Simulation summary

BaCu2Ga (P6_3/mmc) by r²SCAN -> intensity reflection coefficient at 450 nm 45 %, intensity reflection coefficient at 550 nm 63 %, intensity reflection coefficient at 633 nm 60 %, intensity reflection coefficient at 650 nm 59 %
PbIrCl6 (P-1) by r2SCAN+rVV10 -> minimum Ir–Cl interatomic distance 2.30 Å, minimum Pb–Cl interatomic distance 2.89 Å